DFT results

We ran HSE06 on a Mo interstitial defect (Mo_i) in monoclinic HfO2 (P21/c) (total spin moment of 1 μB in the +3 charge state and 2 μB in the +2 charge state, with a metastable structure in the +2 charge state) (remark: a lower electronic state was found; the host also self-traps holes; such barriers missed their lab check, and real ones can be far lower) and found that its classical hole trapping barrier from configuration-coordinate potential energy curves, defect charge +2 before capture is 1.33 eV and its nonradiative hole capture barrier in the Marcus approximation, charge state +2 before capture is 0.53 eV.